Computed values

1. tetragonal K2CuF4 [I4/mmm]: DFT-r2SCAN (remark: the magnetic order is undecided) largest atomic magnetic moment 0.77 μ_B, magnetization 0.11 T, abs(P(E_F)) 100 %, energy gain of the FM state over the most stable alternative spin configuration 0.0 meV per magnetic atom